Computed values

Ra4Ba2Au3As3 (I4/mmm)
functional: r2SCAN+rVV10
average volume per atom: 33 Å^3/atom